According to r2SCAN+rVV10, the reaction SiHCl* → SiCl* + H* (decomposition of an adsorbed fragment; the group's H moves to a surface Ge atom that is bonded to its site) bridging neighbouring atoms of two dimers in one row (Si and Si) on otherwise clean pseudomorphic Si0.5Ge0.5(001)-2×1 on Si (−2.0% in-plane strain) (2.36 nm² slab cell) (remark: one random arrangement of the alloy; the reference surface relaxed to a lower form) has a H-Ge distance at the transition state (a bond that the reaction forms) of 1.71 Å, a Si-H distance at the transition state (a bond that the reaction breaks) of 1.99 Å and a lower bound on the transition state's imaginary frequency of 539 cm-1.